Computed values

We ran r2SCAN+rVV10 on MnTiF6 [Fm-3m] and found that its maximum atom-resolved spin moment is 4.391 μ_B.